Computed values

- GaZnAsS (R3m), Co at the Zn position: r2SCAN with HSE06 band edges (remark: further charges may be stable) unpaired-spin count for q = 0 3, unpaired-spin count for q = -1 2
- CdSiP$_{2}$ chalcopyrite, Cd on the P site: r2SCAN with HSE06 band edges double donor level (2+/+) above E$_{v}$ 0.34 eV, double donor level (2+/+) below E$_{c}$ 1.67 eV
- sinoite (Si$_{2}$ON$_{2}$), Cr interstitial: r2SCAN with HSE06 band edges emission FWHM at 300 K for electron capture in charge state +2 0.77 eV
- beta-Si$_{3}$N$_{4}$, pair made of Al at the Si position and Al at the Si position: r²SCAN E(d = 3.89 Å) − E(nearest pair) for q = -2 (lowest found) -0.34 eV
- Mo$_{3}$MgS$_{4}$ (P-1), H interstitial: HSE transition level (+/−) above E$_{v}$ 1.59 eV, transition level (+/−) below E$_{c}$ 0.30 eV
- NASICON-type BaZr$_{4}$P$_{6}$O$_{24}$, (0001)-oriented surface, Zr termination above 3 O, from the bulk band edges: HSE ionization potential 9.48 eV
- Ba$_{2}$Ge$_{2}$Te$_{5}$ (Pna2$_{1}$), I at the Te position, site 4a at 0.08 0.7 0.55: DD-RSH-CAM (remark: further charges may be stable) transition level (+/−) above E$_{v}$ 1.24 eV, transition level (+/−) below E$_{c}$ 0.25 eV
- Mn3Fe3Ga2 (Pmmm), (001) surface, ending in MnGa over 2 Fe and, on the other side, ending in MnFe over MnGa: r²SCAN average surface energy of the two slab faces 1.92 J m-2, tensile surface stress averaged over both faces and all in-plane directions 1.1 N/m